Calculations on AlRe3 [Fm-3m] with LDA yield a V/N of 14.2 A^3/atom.
Calculations on Hf2ZrS5Se [Cm, #8] with PBE (remark: doubtful) yield a me* of 0.54 m_e.